First-principles data

a collision-limit estimate on ωB97M(2)//PBE0-D3(BJ) run on gas-phase reaction GeI2 → GeI + I (remark: not checked against measurements; spin-orbit coupling is treated only roughly) finished: upper-bound log10 k(p→∞) at 200 °C, with k in s⁻¹ = -12.6, upper-bound log10 k(p→∞) at 300 °C, with k in s⁻¹ = -7.7, upper-bound log10 k(p→∞) at 400 °C, with k in s⁻¹ = -4.2
ωB97X-D3(BJ) run on MoH(O)2Cl···SiH3SiH2Cl product complex formed by gas-phase ligand exchange between MoO2Cl2 and Si2H6, total electron spin 0 finished: silicon–chlorine distance for the bond that the reaction forms = 2.10 angstrom, Mayer bond order for the silicon–chlorine bond established in the course of the reaction = 0.96
HSE06 on r2SCAN geometries run on amorphous In-Ga-Zn oxide (In:Ga:Zn = 1:1:2), Zn atom (bonded to 4 O at 1.90 to 2.03 Å), defect-free, quenched sample 4 (remark: such values missed their lab check; a learned potential made the glass; the sign means little, as η is near 1) finished: ⁶⁷Zn quadrupolar coupling constant C_Q = -19.8 MHz
LDA + Kubo-Greenwood on PBEsol geometries run on Al3Ta (space group I4/mmm), randomly placed Ta atoms on Al sites, D022 structure, 6.2 per 100 lattice sites, or 8% of the Al sites, atoms at rest, averaged over directions (remark: not checked against measurements; the true value may be far higher, owing to localization; the host has few or slow carriers, so it may be off severalfold; spin-orbit coupling, which is left out, would probably raise it) finished: residual electrical resistivity = 281 μΩ-cm, specific residual resistivity of the defects ρ0/c = 45 μΩ cm per % of sites
TASK run on O vacancy near the SiO2/Si3N4 interface, a-SiO2 side, 0.4 Å from interface 1, site with 2 Si nearest neighbors (remark: one site in one model; not converged with the cell's size; the same calculation in HSE06 missed its lab check) finished: effective Hubbard correlation energy U of the defect at charge +1 = -0.62 eV
r2SCAN+rVV10 run on hydroxylated α-Al2O3(0001), with 15.3 bridging OH per nm², reaction O-AlCl2* + H2O → O-AlCl(OH)* + HCl (co-reactant's ligand exchange; following O-H* + AlCl3 → O-AlCl2* + HCl; the grafted Al is bonded to one O and two OH of the surface), 1.37 nm² cell finished: r(Al-O), bond formed, in the product geometry = 1.78 angstrom
r2SCAN+rVV10 run on bare Cu(111), tetrakis(dimethylamido)hafnium adsorbed on a full inhibitor layer of acetylacetone (enol) (bound by Hacac → C5H7O2* + ½ H2; 2.7 per nm²), 1.48 nm² cell (remark: includes a rearrangement of the surface; the inhibitors move aside, over an unknown barrier) finished: minimum Hf(molecule)–O(inhibitor) distance = 2.18 angstrom, Hf height of the precursor above the pristine layer's top heavy atom = 1.8 angstrom, net Bader charge on the adsorbed molecule = 0.48 e
r2SCAN on r2SCAN+rVV10 geometries run on Ru(0001), with a full layer of H in fcc hollows, C atom (in C9H24NO3Si, which has no bond to the surface; bonded to 2 H, O and C; 4.1 Å above the adsorbate-free surface's top heavy atom; one of 2 alike) of reacted (3-aminopropyl)triethoxysilane (turned into C9H24NO3Si (with H from the slab, with no bond to the surface)), coverage 0.63 per nm² (remark: other products may be lower; the hole is probably overscreened in this small cell) finished: Bader charge of C with the core hole (hole charge included) = -0.56 e, Bader electrons gained by the adsorbate upon core-hole creation (overestimates the charge transfer) = 0.23
GGA-PBEsol run on Ti-doped t-Hf0.5Zr0.5O2 (P42/nmc, 12.5% Ti on cation sites), epitaxially strained to the (001) plane of the polar phase at 0% biaxial strain, in its own lowest-energy orientation, single Hf14Zr14Ti4O64 SQS (remark: not checked against measurements; the tetragonal cell is distorted, and is tetragonal only on average) finished: shortest pseudocubic lattice parameter = 4.992 angstrom, bpc (apc ≤ bpc ≤ cpc) = 5.058 angstrom, longest pseudocubic axis = 5.225 angstrom
r²SCAN run on Si (space group Fd-3m), ordered alloy with Mg on 1 of 16 Si sites, F-43m Si15Mg cell, zero net charge, (111)[11-2] shear deformation with all other strains free to relax finished: strain perpendicular to the slip plane at a shear strain of 21% = 0.0 %, strain perpendicular to the slip plane at a shear strain of 24.5% = 0.0 %, strain perpendicular to the slip plane at a shear strain of 28% = -0.2 %, strain perpendicular to the slip plane at a shear strain of 31.5% = -0.3 %, strain perpendicular to the slip plane at a shear strain of 35% = -0.6 %, strain perpendicular to the slip plane at a shear strain of 38.5% = -0.9 %
rev-vdW-DF2 run on the reaction Mo((CH3)3CN)2(N(CH3)2)2* + H* → Mo((CH3)3CN)2(N(CH3)2)* + HN(CH3)2* on Mo(111) (remark: this method missed its lab check; only an estimate, as no saddle converged; the top lies below the separated reactants or products) finished: activation energy relative to the separately adsorbed reactants = -0.01 eV
optB88-vdW//rev-vdW-DF2 run on elementary step CH2CO* + * → CHCO* + H* on Ir(111) (remark: the same calculation in rev-vdW-DF2 missed its lab check) finished: activation energy (Ea) relative to the adsorbed reactant state = 0.42 eV, saddle-point energy with respect to the gaseous reactant = -1.32 eV